compound  space group  case  functional  result
Mg3FeSi2O8  Pmc21  under biaxial strain of +2% in the (001) plane  r²SCAN  longest distance from Mg to its first shell of neighbours 2.235 Å; strain normal to the (001) plane -1.633 %
Mg3Al2N4  C2/c  uniaxial strain ε = +2.4% along [100]  r²SCAN  longest distance from Mg to its first shell of neighbours 2.720 Å